## cleavage of the Ge–O bond by HCl in water for the Ge(OH)F₂-OGe(OH)₃ cluster model of GeO₂, with 3 extra water molecules treated explicitly, 1 mol L⁻¹ preassembled etchant, via an associative pathway
ωB97M-V/SMD//B3LYP-D4 results
remark: this method missed its lab check
Gibbs free energy of the third intermediate (adduct) relative to the separated reactants at 25 °C: -6.2 kJ/mol
ΔG(isolated reactants → Ge–O cleavage TS4) at 25 °C: 7.4 kJ/mol
relative Gibbs energy of the post-reaction complex (25 °C, separated reactants as zero): -4.8 kJ/mol

## Si–N bond cleavage by H2O, aided by H₂PO₄⁻(aq), in the Si(NH₂)₃-NHSiH₃ cluster model of silicon nitride, 1 M etchant, 3 more waters treated explicitly, associative channel
ωB97M-V/SMD//B3LYP-D4 results
remark: this method missed its lab check
Gibbs free energy of the third intermediate (adduct) relative to the separated reactants at 25 °C: -14.8 kJ/mol
ΔG(isolated reactants → Si–N cleavage TS4) at 25 °C: -1.2 kJ/mol
relative Gibbs energy of the post-reaction complex (25 °C, separated reactants as zero): -15.7 kJ/mol

## joint attack of HF and H₃O⁺ on Si(OH)₃-OTi(OH)₃ (a cluster representing titanium silicate) that breaks the Si–O bond in water, with 3 extra water molecules treated explicitly, 1 mol L⁻¹ preassembled etchant, via an associative pathway
LC-ωPBE-D3(BJ)/SMD//B3LYP-D4 results
remark: this method missed its lab check; includes the metal's uptake of water; the metal may hold too few waters; forms with a further bridge, which can be much lower, were left out
Gibbs free energy of the third intermediate (adduct) relative to the separated reactants at 25 °C: 25.1 kJ/mol
G_TS4 − ΣG(isolated reactants) at 25 °C (cleavage of the Si–O bond and transfer of H): 42.3 kJ/mol
relative Gibbs energy of the post-reaction complex (25 °C, separated reactants as zero): 8.0 kJ/mol

## the aqueous cleavage of the Si-N bond of Si(NH2)3-N(SiH3)2 (a cluster model of silicon nitride) by water (helped by NH4⁺), 3 further explicit waters, etchant at 1 mol/L, associative path
PBE0-D3(BJ)/SMD//B3LYP-D4 results
remark: this method missed its lab check
Gibbs free energy of the third intermediate (adduct) relative to the separated reactants at 25 °C: 10.8 kJ/mol
Gibbs free energy of the fourth transition state (2 H transfers) relative to the separated reactants at 25 °C: 13.3 kJ/mol
ΔG of adduct intermediate IM4 with respect to the separate reactants at 25 °C: -51.0 kJ/mol
ΔG of the fifth intermediate (adduct) vs. separated reactants at 25 °C: 21.3 kJ/mol
Gibbs energy of the sixth transition state relative to the separated reactants (H transfer, 25 °C): 24.8 kJ/mol
G_rel of intermediate 6 (adduct, 25 °C, zero at isolated reactants): 18.3 kJ/mol

## Ge-N scission by OH⁻ at an oxidized Ge nitride surface (aqueous, cluster model Ge(OH)₃-NH₂), 1 M etchant, 3 more waters treated explicitly, associative channel
ωB97M-V/C-PCM//B3LYP-D4 results
remark: this method missed its lab check
Gibbs free energy of the third intermediate (adduct) relative to the separated reactants at 25 °C: -16.2 kJ/mol
ΔG(isolated reactants → Ge–N cleavage TS4) at 25 °C: -14.4 kJ/mol
relative Gibbs energy of the post-reaction complex (25 °C, separated reactants as zero): -24.8 kJ/mol

## aqueous cleavage of the Si-O bond of SiF3-OB(OH)3⁻ (a cluster model of borosilicate glass) by F⁻, 1 M etchant, 3 more waters treated explicitly, associative channel
PBE0-D3(BJ)/SMD//B3LYP-D4 results
remark: this method missed its lab check; continuum solvation is poor at so high a charge
Gibbs free energy of the third intermediate (adduct) relative to the separated reactants at 25 °C: 7.7 kJ/mol
ΔG(isolated reactants → Si–O cleavage TS4) at 25 °C: 32.7 kJ/mol
relative Gibbs energy of the post-reaction complex (25 °C, separated reactants as zero): 1.5 kJ/mol

## aqueous Si–N bond cleavage in Si(NHSiH₃)₂(OH)-NHSiH₃ (Si3N4 cluster model) by H2O with the assistance of NH₃, 1 M etchant, 3 more waters treated explicitly, associative channel
PBE0-D3(BJ)/SMD//B3LYP-D4 results
remark: this method missed its lab check
Gibbs free energy of the third intermediate (adduct) relative to the separated reactants at 25 °C: 39.6 kJ/mol
relative Gibbs energy of the post-reaction complex (25 °C, separated reactants as zero): -14.9 kJ/mol

## Si-N bond scission by aqueous H₃PO₄ in Si(NH₂)₂F-NHSiH₃ (a model cluster for Si3N4), 1 M etchant, 2 more waters treated explicitly, associative channel
PBE0-D3(BJ)/SMD//B3LYP-D4 results
remark: this method missed its lab check
Gibbs free energy of the third intermediate (adduct) relative to the separated reactants at 25 °C: -63.1 kJ/mol
ΔG of adduct intermediate IM4 with respect to the separate reactants at 25 °C: -64.5 kJ/mol
ΔG of the fifth intermediate (adduct) vs. separated reactants at 25 °C: -89.7 kJ/mol
free energy of the sixth transition state (Si-N bond breaking) relative to the isolated reactants at 25 °C: -69.7 kJ/mol
relative Gibbs energy of the post-reaction complex (25 °C, separated reactants as zero): -90.3 kJ/mol